DFT results

When orthorhombic Sc₆CoAg₂ in Amm2, no. 38 is calculated with r²SCAN, the volume is 20.9 Å³ per atom.